r2SCAN gives Ni<sub>7</sub>Au<sub>2</sub> (space group P-31m) a density of electronic states at ε<sub>F</sub> of 1.23 per eV per atom.